Calculated properties

* WCd$_3$N$_4$ (I$\bar{4}$2m, no. 121): LC-ωPBE calculated smallest valence-to-conduction band gap at the same k-point 8.056 eV
* NaIF$_2$ (P6$_3$/mmc, no. 194): HSE06 calculated smallest valence-to-conduction band gap at the same k-point 1.860 eV